optB88-vdW//rev-vdW-DF2 predicts that Mo(PhEt)2 adsorbed on Mo(110) precovered with 9.1 NH per nm² (1.75 nm² cell, PhEt: ethylbenzene) (remark: the same calculation in rev-vdW-DF2 missed its lab check on clean surfaces; the program warned about an electronic state; it binds differently on the clean surface) has a change in adsorption energy from the clean surface (positive if weaker) of 1.02 eV.
rev-vdW-DF2 gives Ni(CO)4 on Al/Ni-terminated NiAl(110) with 22.4 preadsorbed Ni atoms per nm² (in-plane cell area 0.94 nm²) (remark: this method missed its lab check on clean surfaces; the surface itself rearranges; an adsorbed state may be short-lived; it may split as it lands; it binds differently on the clean surface) a change in adsorption energy from the clean surface (positive if weaker) of -2.20 eV.
optB88-vdW//rev-vdW-DF2 gives HCO* on CO-precovered Rh(111), 6.0 CO nm⁻² (in-plane cell area 1.01 nm²) (remark: the same calculation in rev-vdW-DF2 missed its lab check on clean surfaces; an adsorbed state may be short-lived) a change in adsorption energy from the clean surface (positive if weaker) of -0.03 eV.
optB88-vdW//rev-vdW-DF2 predicts that Ru(C6H6)(chd) adsorbed on Ru(10-15) precovered with 11.8 H per nm² (1.69 nm² cell, chd: 1,3-cyclohexadiene) (remark: the same calculation in rev-vdW-DF2 missed its lab check on clean surfaces; an adsorbed state may be short-lived) has a change in adsorption energy from the clean surface (positive if weaker) of 1.44 eV.
RPBE//rev-vdW-DF2 gives CoCp adsorbed on Si-terminated CoSi2(111) precovered with 2.0 Co(Cp) per nm² (in-plane cell area 1.49 nm²) (remark: the same calculation in rev-vdW-DF2 missed its lab check on clean surfaces; the clean surface's cell may differ in width) a change in adsorption energy from the clean surface (positive if weaker) of 0.79 eV.
rev-vdW-DF2 predicts that Si2H6 adsorbed on the Si-terminated TaSi2(10-12) surface pre-covered by 6.5 I nm⁻² (in-plane cell area 1.53 nm²) (remark: this method missed its lab check on clean surfaces; the surface itself rearranges; an adsorbed state may be short-lived; an adsorbate has partly split; it may split as it lands; the search may have missed a lower arrangement of the layer; it binds differently on the clean surface) has a change in adsorption energy from the clean surface (positive if weaker) of 1.06 eV.
rev-vdW-DF2 gives AlH3(N(CH3)3) adsorbed on Al-terminated RuAl(100) precovered with 2.5 acac per nm² (1.61 nm² cell, acac: acetylacetonate) (remark: this method missed its lab check on clean surfaces; the clean surface's cell may differ in width) a change in adsorption energy from the clean surface (positive if weaker) of 0.36 eV.
RPBE//rev-vdW-DF2 gives SiH3Cl adsorbed on Si-terminated NiSi2(111) precovered with 3.3 (EtCp) per nm² (in-plane cell area 1.54 nm²) (remark: the same calculation in rev-vdW-DF2 missed its lab check on clean surfaces; the layer has a lower arrangement that the search missed; the search may have missed a lower arrangement of the layer; the clean surface's cell may differ in width) a change in adsorption energy from the clean surface (positive if weaker) of 0.01 eV.
rev-vdW-DF2 predicts that O2/Ir(111) with 1.9 acac nm⁻² preadsorbed (1.61 nm² cell, acac: acetylacetonate) (remark: this method missed its lab check on clean surfaces; an adsorbed state may be short-lived; the clean surface's cell may differ in width) has a change in adsorption energy from the clean surface (positive if weaker) of -0.29 eV.
r2SCAN+rVV10//rev-vdW-DF2 predicts that SiH3N(CH3)2 adsorbed on Co/Si-terminated CoSi(100) precovered with 1.3 iPr-amd per nm² (1.56 nm² cell, iPr-amd: N,N'-diisopropylacetamidinate) (remark: the same calculation in rev-vdW-DF2 missed its lab check on clean surfaces; it may split as it lands; an adsorbed state may be short-lived; the slab's lower magnetic state isn't used; the clean surface's cell may differ in width) has a change in adsorption energy from the clean surface (positive if weaker) of 0.91 eV.
r2SCAN+rVV10//rev-vdW-DF2 predicts that SiCl adsorbed on Si-terminated tetragonal MoSi2(112) precovered with 4.8 Si per nm² (1.24 nm² cell) (remark: the same calculation in rev-vdW-DF2 missed its lab check on clean surfaces; the surface itself rearranges) has a change in adsorption energy from the clean surface (positive if weaker) of -0.55 eV.
rev-vdW-DF2 predicts that atomic H adsorbed on Ni/Si-terminated NiSi(111) precovered with 1.9 (Cp) per nm² (1.54 nm² cell) (remark: this method missed its lab check on clean surfaces; the clean surface's cell may differ in width) has a change in adsorption energy from the clean surface (positive if weaker) of 0.02 eV.
RPBE//rev-vdW-DF2 predicts that adsorbed Ta(CH3O)5 on the Al-terminated (110) surface of Al3Ta at a preadsorbed Al coverage of 17.2 atoms nm⁻² (in-plane cell area 1.86 nm²) (remark: the same calculation in rev-vdW-DF2 missed its lab check on clean surfaces; an adsorbed state may be short-lived) has a change in adsorption energy from the clean surface (positive if weaker) of 1.23 eV.